First-principles data

Q: What does LDA give for a substitutional Re impurity at the Bi site in tetradymite-type Bi2Te2Se (1 of 14 replaced)?
A: The total spin magnetic moment of the cell is 2 μ_B and the largest local spin magnetic moment μ_spin is 1.287 μ_B.

Q: What does r2SCAN+D3(BJ)-ATM give for the neutral In vacancy (site 2 of 4) in In6N2P3As (Cm, monoclinic) (supercell size: 36 atoms) (remark: doubtful: the moment doesn't fit the electron count, so bands are partly filled on this k-mesh)?
A: The total spin magnetic moment of the cell is 0.674 μ_B and the largest local spin magnetic moment μ_spin is 0.044 μ_B.

Task: estimate the optB88-vdW result for a neutral Ca vacancy in CaIn2O4 (Cmcm) (28-atom cell).
Answer: total spin magnetic moment of the cell 2 μ_B and largest local spin magnetic moment μ_spin 0.563 μ_B

Task: estimate the PBEsol result for a neutral Cs vacancy in Cs2GeAs2 (Ibam) (30-atom cell) (remark: doubtful).
Answer: total spin magnetic moment of the cell 0.483 μ_B and largest local spin magnetic moment μ_spin 0.048 μ_B

Task: estimate the r2SCAN result for the neutral Co vacancy in Rb2Co2NiS4 (rubidium cobalt nickel sulfide) (Fmmm, orthorhombic) (supercell size: 36 atoms).
Answer: total spin magnetic moment of the cell 9 μ_B and largest local spin magnetic moment μ_spin 1.404 μ_B

Task: estimate the r2SCAN+D3(BJ) result for a substitutional Si impurity at the Se site in wurtzite cadmium selenide (1 of 18 replaced).
Answer: total spin magnetic moment of the cell 2 μ_B and largest local spin magnetic moment μ_spin 0.589 μ_B

Task: estimate the TASK result for a substitutional Ni impurity at the As site in AsOF (Cc, monoclinic) (1 of 12 replaced).
Answer: total spin magnetic moment of the cell 2.994 μ_B and largest local spin magnetic moment μ_spin 2.024 μ_B

Q: What does LDA give for Sb substituting for Pb (site 7 of 9) in Pb5Ge3O11 (P3) (1 in 15) (remark: doubtful)?
A: The total spin magnetic moment of the cell is 0.328 μ_B and the largest local spin magnetic moment μ_spin is 0.035 μ_B.

Q: What does HSE03 give for Eu substituting for Ca in CaCuF5 (P-1) (1 in 4) (remark: not the ground state)?
A: The total spin magnetic moment of the cell is 13 μ_B and the largest local spin magnetic moment μ_spin is 5.922 μ_B.

Q: What does MS0 give for a substitutional Zr impurity at the La site in LaSc3O6 (lanthanum scandium oxide) (R3, rhombohedral) (1 of 4 replaced)?
A: The total spin magnetic moment of the cell is 0.999 μ_B and the largest local spin magnetic moment μ_spin is 0.480 μ_B.

Q: What does N12 give for a substitutional S impurity at the Br site (next to 1 Li) in LiSnBr3 (lithium tin bromide) (P-1, triclinic) (1 of 18 replaced)?
A: The total spin magnetic moment of the cell is 1.001 μ_B and the largest local spin magnetic moment μ_spin is 0.242 μ_B.

Q: What does r2SCAN give for a substitutional Ru impurity at the Bi site (site 2 of 2) in triclinic bismuth tantalate (1 of 4 replaced)?
A: The total spin magnetic moment of the cell is 3 μ_B and the largest local spin magnetic moment μ_spin is 1.908 μ_B.

Task: estimate the PBEsol result for a substitutional Fe impurity at the Mn site in Rb2MnSe2 (rubidium manganese selenide) (Ibam, orthorhombic) (1 of 6 replaced) (remark: not the ground state).
Answer: total spin magnetic moment of the cell 29 μ_B and largest local spin magnetic moment μ_spin 4.228 μ_B

Q: What does PBEsol give for the neutral Sc vacancy in ScHfTaO6 (scandium hafnium tantalum oxide) (P4_2nm, tetragonal) (supercell size: 36 atoms) (remark: doubtful: the moment doesn't fit the electron count, so bands are partly filled on this k-mesh)?
A: The total spin magnetic moment of the cell is 1.732 μ_B and the largest local spin magnetic moment μ_spin is 0.475 μ_B.

Q: What does rVV10 give for the neutral C vacancy (3-fold site) in CoC4N2H8O4 (C2/m, monoclinic) (supercell size: 38 atoms)?
A: The total spin magnetic moment of the cell is 6 μ_B and the largest local spin magnetic moment μ_spin is 2.483 μ_B.

Task: estimate the r2SCAN+rVV10 result for a substitutional Bi impurity at the Se site (site 2 of 4) in Zn7S3Se4 (R3m, rhombohedral) (1 of 12 replaced) (remark: doubtful: the moment doesn't fit the electron count, so bands are partly filled on this k-mesh).
Answer: total spin magnetic moment of the cell 0.556 μ_B and largest local spin magnetic moment μ_spin 0.122 μ_B

Task: estimate the r2SCAN result for the neutral Mg vacancy (site 5 of 5) in Mg15Mn intermetallic (P-6m2, hexagonal) (supercell size: 48 atoms) (remark: doubtful).
Answer: total spin magnetic moment of the cell 12.36 μ_B

Task: estimate the r2SCAN+rVV10 result for a substitutional Mn impurity at the Ga site in chalcopyrite copper gallium telluride (1 of 10 replaced) (remark: doubtful: the moment doesn't fit the electron count, so bands are partly filled on this k-mesh).
Answer: total spin magnetic moment of the cell 4.749 μ_B and largest local spin magnetic moment μ_spin 4.376 μ_B

Q: What does PBEsol give for a neutral H interstitial in K2RuF2Cl4 (C2/m) (36-atom cell)?
A: The total spin magnetic moment of the cell is 9 μ_B and the largest local spin magnetic moment μ_spin is 1.243 μ_B.

Task: estimate the r2SCAN+rVV10 result for Cl substituting for O (site 1 of 2) in Mg2FeTaO6 (R3) (2.38% Cl) (remark: not the ground state).
Answer: total spin magnetic moment of the cell 34 μ_B and largest local spin magnetic moment μ_spin 3.977 μ_B

Task: estimate the BEEF-vdW result for Ge substituting for Ga (site 1 of 2) in In5Ga2As7 (R3m) (25% Ge) (remark: doubtful).
Answer: total spin magnetic moment of the cell 0.120 μ_B and largest local spin magnetic moment μ_spin 0.027 μ_B

Task: estimate the LDA result for a neutral Ga vacancy in Mg2Ga2S5 (P-3m1) (36-atom cell) (remark: doubtful: the run may have ended in a false, metastable or unconverged electronic or spin state).
Answer: total spin magnetic moment of the cell 1.001 μ_B and largest local spin magnetic moment μ_spin 0.293 μ_B

Q: What does optB86b-vdW give for a substitutional Ta impurity at the Zr site in SrZrTeO6 (P312, trigonal) (1 of 6 replaced) (remark: doubtful: the moment doesn't fit the electron count, so bands are partly filled on this k-mesh)?
A: The total spin magnetic moment of the cell is 0.554 μ_B and the largest local spin magnetic moment μ_spin is 0.093 μ_B.

Q: What does r2SCAN+D3(BJ)-ATM give for a substitutional C impurity at the N site in AcZn2PN4 (I-42m, tetragonal) (1 of 16 replaced)?
A: The total spin magnetic moment of the cell is 1 μ_B and the largest local spin magnetic moment μ_spin is 0.408 μ_B.